[r²SCAN] amorphous InGaZnO4, In atom (bonded to 6 O at 2.12 to 2.29 Å), defect-free, quenched sample 4 (remark: such values missed their lab check, which had only other elements; a learned potential made the glass): ¹¹⁵In NQCC (C_Q) = 131 MHz, η (EFG) = 0.63